Computed values

At the r2SCAN on HSE06 geometries level, the Sr-Si pair (SrHf–SiHf) in HfZrO4 (Pc) (polar orthorhombic phase, Hf and Zr in alternate (001) planes, charge -1, spin 1/2, about C1 symmetry, nucleus: Zr with 7 O at 2.06 to 2.34 Å, 2.15 Å from the atom with the most spin) (remark: this charge is never the stable one; the isotropic part lacks core polarization; in a test radical the isotropic part was over 25% off the all-electron value) shows an axial ⁹¹Zr hyperfine coupling b (A∥ = a + 2b) of -2.94 MHz. At the r2SCAN with half a core hole level, the mean spectrum of 48 random O atoms in amorphous In-Ga-Zn oxide (In:Ga:Zn = 5:1:3) (defect-free, 1 eV broadening, energy scale calibrated to ZnO's measured peak) (remark: not checked against measurements; a learned potential made the glass) shows a peak cross-section of the O K-edge absorption (1st of 2 peaks) of 0.91 Mb and a peak cross-section of the O K-edge absorption (2nd of 2 peaks) of 0.90 Mb. According to r2SCAN on r2SCAN+rVV10 geometries, a C atom (in C5H7O2; bonded to 3 H and C; one of 2 alike) of the adsorbed product of the step Cu(acac)2 → Cu(acac)* + acac* on bare Rh(111) (coverage 1.01 per nm²) (remark: the product may have lower forms) has a Bader charge of C (ground state) of -0.05 e, a Bader charge of C (with the core hole, counting its charge) of -1.12 e, an adsorbate's gain of Bader electrons with the core hole (which overstates the charge transfer) of 0.80 and a range of the initial-state C 1s shifts over the like atoms (highest less lowest) of 0.13 eV. At the RPBE on rescaled r2SCAN geometries level, one boron atom introduced into the amorphous TiN structure (single cell, highest saddle of the easiest percolating path, neighbours N 1.37, Ti 2.05, Ti 2.07, Ti 2.14 Å, no ZPE) (remark: not checked against measurements; for H in metallic glasses such barriers are mostly above the measured ones; a learned potential made the glass) shows an activation energy of permeation (per atom, from α-rhombohedral B) of 2.46 eV and an activation energy of diffusion of 2.67 eV. According to ωB97M-V/C-PCM//B3LYP-D4, aluminum–oxygen bond rupture by H2O2 in water, with the oxygen–oxygen bond preserved, for the Al(OH)2(H2O)–OSi(OH)3 cluster representing aluminum silicate (microsolvated by 3 extra waters, 1 mol/L etchant, metal binds the entering ligand first) (remark: this method missed its lab check; the metal has fewer neighbors than in many solids, so may react far more easily than its film; the metal may hold too few waters; ωB97M-V's barriers on metals are below measured ones; forms with a further bridge, which can be much lower, were left out) has a Gibbs energy barrier at 25 °C (largest rise from the reactants or any minimum reached first) of 50.8 kJ/mol and a log10 of the Eyring rate per bond in s⁻¹ (25 °C, 1 mol/L of etchant) of 3.9. According to harmonic transition-state theory on r2SCAN+rVV10//rev-vdW-DF2, the reaction MoF6* + SiCl3* → MoF5* + SiCl3F* on Si-terminated hexagonal MoSi2(10-11) (remark: the same calculation in rev-vdW-DF2 missed its lab check on barriers; the surface itself rearranges; only an estimate, as no saddle converged; further bonds break past the saddle) has a log10 of the forward rate constant in s⁻¹ (200 °C, per site at unit coverages) of 0.1, a log10 of the forward rate constant in s⁻¹ (300 °C, per site at unit coverages) of 2.2, a log10 of the forward rate constant in s⁻¹ (400 °C, per site at unit coverages) of 3.7 and a log10 of the backward rate constant in s⁻¹ (300 °C, per site at unit coverages) of -3.0. At the r2SCAN+rVV10 level, monoclinic (P21/c) ZrO2 with Tb on 12.5% of the cation sites and compensating vacancies on 3.12% of the O sites (stress-free, one quasi-random Zr28Tb4O62 cell) shows a density of 6.062 g/cm³ and an effective polar phonon frequency of 335 cm-1. According to HISS, V_O + 2 F near the a-HfO2/a-SiO2 interface (2.0 Å into the a-HfO2 from interface 1) (remark: one site in one model; a metastable level in HSE06; the same calculation in HSE06 missed its lab check) has a transition level above valence band of amorphous HfO2 (+1/0) of 1.00 eV. According to rev-vdW-DF2, SiBrI3* on Si-terminated ZrSi2(021) (c < a < b) (remark: an adsorbed state has a lower form, perhaps behind a barrier; some starts fell apart, so it may be short-lived) has a shortest bond from adsorbate I to surface Zr of 3.14 Å, a Br-Si bond length within the adsorbate of 2.25 Å and a longest Si-I bond length within the adsorbate of 2.70 Å. At the LAK on r2SCAN geometries level, an O atom (bonded to 2 Ga and 1 Zn; 2.76 Å from the defect) at interstitial H (charge -1; as a hydroxyl; nearest metals Zn at 2.3 Å, Ga at 2.5 Å, In at 2.7 Å, In at 3.0 Å and Ga at 3.1 Å) in amorphous In-Ga-Zn-O (In:Ga:Zn = 2:3:1) (remark: such values missed their lab check; a learned potential made the glass; it may ionize in a larger cell; metals trap two of the electrons, and in HSE06 such forms are almost never as stable as charge +1; includes a lasting rearrangement of the glass) shows a quadrupole coupling C_Q of ¹⁷O of 4.69 MHz. At the rev-vdW-DF2//r2SCAN+rVV10 level, MoCl5 adsorbed on NH2/NH3-terminated GaN(0001), 3 NH2 and 1 NH3 per 4 top Ga atoms (coverage 0.95 × 10¹⁴ cm⁻², molecular state) (remark: not checked against measurements; the gap nearly closes, so it's sensitive to the cell and method; the slab has an unscreened polarization field) shows an adsorption energy (negative if bound) of -0.53 eV. According to r²SCAN, InGaZnO4 (R3m) with B on 11.1% of the Ga sites (1.4×10²¹ cm⁻³) (crystal with Ga and Zn in separate layers, periodic array of neutral dopants, at the undoped r2SCAN lattice, site symmetry m, no spin-orbit coupling) (remark: not checked against measurements; another form is close in energy, and other methods may prefer it) has a number of free carriers per dopant in the host's bands of 0.00.